Computed values

We ran r²SCAN on cubic ordered NaTa0.5Nb0.5O3 (space group Fm-3m, no. 225) (+2% uniaxial strain along [110]) and found that its energy relative to the unstrained structure is 3.604 meV/atom and its uniaxial stress σ (positive in tension) is 4.903 GPa. When monoclinic ordered Sn0.5Ge0.25Si0.25O2 (space group Pm, no. 6) (+1.5% biaxial strain in the (001) plane) is calculated with SevenNet-0+D3(BJ) (machine-learned potential), the energy relative to the unstrained structure is 4.254 meV/atom and the average in-plane normal stress (+ tensile, − compressive) is 4.293 GPa. We ran GGA-PBEsol on rhombohedral ordered Ge0.75Si0.25 (space group R3m, no. 160) (-2.25% biaxial strain in the (0001) plane) and found that its energy relative to the unstrained structure is 13.68 meV/atom and its average in-plane normal stress (+ tensile, − compressive) is -4.485 GPa. When rhombohedral ordered InP0.875As0.125 (space group R3, no. 146) (-3.6% uniaxial strain along [0001]) is calculated with PBE+D4, the energy relative to the unstrained structure is 8.480 meV/atom and the uniaxial stress σ (positive in tension) is -3.123 GPa. We ran DFT-LDA on trigonal ordered WSe0.5Te1.5 (space group P3m1, no. 156) (+1.2% biaxial strain in the (0001) plane) and found that its energy relative to the unstrained structure is 3.628 meV/atom and its average in-plane normal stress (+ tensile, − compressive) is 2.166 GPa. When orthorhombic SrAg2 (space group Imma, no. 74) (+3% biaxial strain in the (001) plane) is calculated with SevenNet-l3i5 (machine-learned potential), the energy relative to the unstrained structure is 6.583 meV/atom and the average in-plane normal stress (+ tensile, − compressive) is 1.265 GPa. When cubic boron arsenide (-1.6% biaxial strain in the (001) plane) is calculated with GFN1-xTB (tight binding), the energy relative to the unstrained structure is 7.056 meV/atom and the average in-plane normal stress (+ tensile, − compressive) is -5.542 GPa. When monoclinic GaAlO3 (space group Cm, no. 8) (+2% uniaxial strain along [001], other dimensions held) is calculated with GGA-PBEsol, the energy relative to the unstrained structure is 4.034 meV/atom and the uniaxial stress σ (positive in tension) is 6.817 GPa. We ran CHGNet 0.3.0 (machine-learned potential) on GaAs (gallium arsenide) (+1% biaxial strain in the (110) plane) and found that its energy relative to the unstrained structure is 0.272 meV/atom and its average in-plane normal stress (+ tensile, − compressive) is 0.295 GPa. We ran PET-OMat-S (machine-learned potential) on hexagonal PdNiSi (space group P-62m, no. 189) (+3% uniaxial strain along [0001]) and found that its energy relative to the unstrained structure is 3.461 meV/atom and its uniaxial stress σ (positive in tension) is 3.229 GPa. We ran GFN1-xTB (tight binding) on cubic ordered Si0.5Sn0.5 (space group Fm-3m, no. 225) (+0.75% biaxial strain in the (001) plane) and found that its energy relative to the unstrained structure is 2.078 meV/atom and its average in-plane normal stress (+ tensile, − compressive) is 2.115 GPa. When W2MoO9 (space group Cmmm) (-1% biaxial strain in the (001) plane) is calculated with GGA-PBE, the energy relative to the unstrained structure is 4.669 meV/atom and the average in-plane normal stress (+ tensile, − compressive) is -4.570 GPa. When a sheet of ordered Mo0.25W0.75S0.5Se1.5 (-1% biaxial strain in its plane) is calculated with Stillinger-Weber (force field), the energy relative to the unstrained structure is 2.876 meV/atom and the average in-plane stress (tensile positive) is -1.542 N/m. We ran PET-OMat-S (machine-learned potential) on trigonal Ag8Cu7Al (space group P3m1, no. 156) (+1.5% uniaxial strain along [11-20]) and found that its energy relative to the unstrained structure is 0.776 meV/atom and its uniaxial stress σ (positive in tension) is 1.044 GPa. When monoclinic Ni2Cu3 (space group C2/m, no. 12) (+1.5% biaxial strain in the (100) plane, other dimensions held) is calculated with EAM (force field), the energy relative to the unstrained structure is 5.508 meV/atom and the average in-plane normal stress (+ tensile, − compressive) is 4.896 GPa. When orthorhombic ordered AlP0.75As0.25 (space group Amm2, no. 38) (-2.4% biaxial strain in the (001) plane) is calculated with PET-OMat-S (machine-learned potential), the energy relative to the unstrained structure is 9.765 meV/atom and the average in-plane normal stress (+ tensile, − compressive) is -3.089 GPa.